Compound; Space group; Case; Method; Remark; Result
HfO2; Pca21; complex formed by substitutional Sc on the Hf site and substitutional F on the O site, charge +1, spin 1/2, on the O site with 3 Hf at a mean 2.10 Å, about C1 symmetry, nucleus: O with 3 Hf at 2.03 to 2.23 Å, 2.56 Å from the atom with the most spin; PBEsol on HSE06 geometries; "a lower, rearranged state exists; the electron may be partly the host's own"; "¹⁷O isotropic hyperfine coupling constant -10.0 MHz; anisotropic part b of the ¹⁷O hyperfine interaction (A∥ = a_iso + 2b) -22.2 MHz; ¹⁷O quadrupole coupling constant 1.92 MHz; spin density integrated over the atom's Voronoi cell 0.142 electrons"
Si3H8* → SiH3SiHSiH3* + H* on Ru/Si-terminated RuSi(110) (CsCl-type) with 7.2 Cl per nm² already adsorbed; -; A = 0.97 nm²; harmonic transition-state theory on optB88-vdW//rev-vdW-DF2; "the same calculation in rev-vdW-DF2 missed its lab check on clean surfaces' barriers; the surface itself rearranges; the layer rearranges into a higher form than its reference, and a lower one may exist; an adsorbate has partly split; an adsorbed state may be short-lived; the barrier may be too high, as the path starts above the reactants' lowest state"; 300 °C reverse rate constant per site at unit coverages, log10(k/s⁻¹) 6.8
Si0.75Ge0.25(001)/SiO2 interface with Si0.75Ge0.25 pseudomorphically strained to Si; -; Si dangling bond (backed by two Si and one Ge, a model of the Pb1 centre) near the interface, 1.0 Å into the Si0.75Ge0.25 from interface 1, total charge 0, reaction: Si-F + H2O → Si-OH + HF; HSE06; "one path at one site in one model; not checked against measurements"; "initial state (IS) energy with the noninteracting neutral passivated defect and H2O gas molecule as the reference 0.05 eV; FS energy vs. lone neutral passivated center and H2O(g) 0.40 eV"
near-interface V_Al, Si3N4 on the polar faces of Al0.25Ga0.75N; -; interface 2: N-polar Al0.25Ga0.75N(000-1) against Si3N4, site 1.4 Å into Al0.25Ga0.75N with 4 N neighbours; HISS; "one site in one model; includes a wider rearrangement of the stack; the same calculation in HSE06 missed its lab check"; "+3/+1 CTL relative to the Al0.25Ga0.75N VBM 1.51 eV; +1/-1 CTL relative to the Al0.25Ga0.75N VBM 2.38 eV"
reaction cyclo[CCHCHCHCH]* → CHCHCHCHC* on Si-terminated HfSi(210) (axes b < c < a); -; -; harmonic transition-state theory on rev-vdW-DF2; "this method missed its lab check on barriers; a much lower path may exist"; "200 °C forward rate constant, log10(k/s⁻¹) -5.3; 300 °C forward rate constant, log10(k/s⁻¹) -2.0; 400 °C forward rate constant, log10(k/s⁻¹) 0.4; lg(k_rev/s⁻¹) at 300 °C 0.0"
gaseous SbH(NHMe)2; -; name: hydridobis(methylamido)antimony; binary-encounter-Bethe (BEB) theory on G0W0 levels//ωB97X-D3(BJ); not checked against measurements; "total cross section for ionization by electron impact at 70 eV 16.9 Å²; total cross section for ionization by electron impact at 100 eV 16.1 Å²; total cross section for ionization by electron impact at 200 eV 12.5 Å²; total cross section for ionization by electron impact at 500 eV 7.18 Å²; total cross section for ionization by electron impact at 1000 eV 4.31 Å²"
tetragonal MoSi2(110) ∥ 3C-SiC(111) (Si-terminated) coincidence interface with Mn on an Si site; -; one solute per 0.71 nm² of interface, lattice-matched at 4:9 surface cells with a 0.1° twist, mismatch strain of -2% and -2.3% taken up by SiC; RPBE; "not checked against measurements; an idealized interface, with no sites tried inside the SiC"; energy change on moving the solute from a substitutional site in bulk MoSi2 to the most stable segregation site -1.07 eV
amorphous SiO2 with 4.1 OH groups/nm²; -; "C atom (in a molecule with no bond to the surface; bonded to 2 H, N and C) of intact adsorbed HNEtMe, at a coverage of 0.69/nm²"; HSE06 ΔSCF on r2SCAN+rVV10 geometries; "not checked against measurements; one small patch, and a learned potential made the glass; the surface is metastable, as it has a lower form; at best metastable, as a reacted form is lower"; core-level C 1s binding-energy shift (relative to C bonded to 2 H, N and C in gaseous HNEtMe) 0.13 eV